Computed values

Si(100)-(2×1), with one Br on each dimer atom, one impact of a neutral 15 eV Ar atom, incident along the normal, aimed at a point 0.1 Å from the highest atom, which is Br, on a line that passes 0.10 Å from Br 2.1 Å above the top and 0.70 Å from Si at the top, slab at 0 K, at the moment of the greatest force on the projectile by r²SCAN (remark: not checked against measurements; one trajectory, not a mean) → potential energy (relative to the slab at rest and the projectile far away) 10.78 eV
pristine platinum (111) surface, one impact of a neutral 4 eV Xe atom, polar angle of incidence 45°, impact parameters of 1.63 Å and 1.95 Å with respect to two first-layer Pt atoms, surface temperature 0 K, evaluated when the force on the projectile peaks by r²SCAN (remark: not checked against measurements; one trajectory, not a mean) → potential energy (relative to the slab at rest and the projectile far away) 1.65 eV
pristine tungsten (110) surface, one impact of a neutral 50 eV Ar atom, incident along the normal, on a line that passes 0.87 Å from W at the top and 0.84 Å from W 2.1 Å below the top, slab at 0 K, at the moment of the greatest force on the projectile by r²SCAN (remark: not checked against measurements; one trajectory, not a mean) → potential energy (relative to the slab at rest and the projectile far away) 29.31 eV
MoS₂ (monolayer), one impact of a neutral 5 eV H atom, incident along the normal, on a line that passes 1.44 Å from S at the top and 1.89 Å from S at the top, slab at 0 K, at the moment of the greatest force on the projectile by RPBE on r²SCAN geometries (remark: not checked against measurements; one trajectory, not a mean) → potential energy (relative to the slab at rest and the projectile far away) 0.63 eV
pristine (1̄11) facet of m-HfO₂, one impact of a neutral 35 eV Ar atom, incident along the normal, aimed at a point 0.1 Å from the middle of the widest gap between the top atoms, on a line that passes 0.30 Å from O 2.0 Å below the top and 1.78 Å from Hf 1.5 Å below the top, slab at 0 K, at the moment of the greatest force on the projectile by RPBE on r²SCAN geometries (remark: not checked against measurements; one trajectory, not a mean) → potential energy (relative to the slab at rest and the projectile far away) 18.34 eV
free monolayer of h-BN, one impact of a neutral 75 eV Ar atom, incident along the normal, aimed at a point 0.1 Å from the highest B atom, on a line that passes 0.10 Å from B at the top and 1.38 Å from N at the top, slab at 0 K, at the moment of the greatest force on the projectile by RPBE on r²SCAN geometries (remark: not checked against measurements; one trajectory, not a mean) → potential energy (relative to the slab at rest and the projectile far away) 30.38 eV
bare Cu(111), one impact of a neutral 5 eV H atom, incident along the normal, aimed at a point 0.1 Å from the highest Cu atom, on a line that passes 0.10 Å from Cu at the top and 1.36 Å from Cu 2.1 Å below the top, slab at 0 K, at the moment of the greatest force on the projectile by RPBE on r²SCAN geometries (remark: not checked against measurements; one trajectory, not a mean; leaves out the loss to the electrons, which may be larger) → potential energy (relative to the slab at rest and the projectile far away) 5.12 eV
graphite (0001), one impact of a neutral 36 eV Ar atom, incident along the normal, on a line that passes 0.70 Å from C at the top and 0.72 Å from C at the top, slab at 0 K, at the moment of the greatest force on the projectile by r²SCAN+rVV10 on r²SCAN geometries (remark: not checked against measurements; one trajectory, not a mean) → potential energy (relative to the slab at rest and the projectile far away) 16.58 eV
pristine molybdenum (110) surface, one impact of a neutral 25 eV F atom, incident along the normal, on a line that passes 0.87 Å from Mo at the top and 0.84 Å from Mo 2.1 Å below the top, slab at 0 K, at the moment of the greatest force on the projectile by r²SCAN+rVV10 on r²SCAN geometries (remark: not checked against measurements; one trajectory, not a mean) → potential energy (relative to the slab at rest and the projectile far away) 10.69 eV
GaN(0001), with three Cl for every four top Ga atoms, one impact of a neutral 25 eV Ne atom, incident along the normal, on a line that passes 1.42 Å from Cl 1.8 Å above the top and 0.16 Å from Ga 0.1 Å below the top, slab at 0 K, at the moment of the greatest force on the projectile by r²SCAN (remark: not checked against measurements; one trajectory, not a mean) → potential energy (relative to the slab at rest and the projectile far away) 10.25 eV